When a H interstitial in Cu₂SiTe₃ in Cc is calculated with DD-RSH-CAM, the transition level ε(−1/0) measured from the VBM is 0.03 eV and the transition level ε(−1/0) measured down from the CBM is 0.92 eV.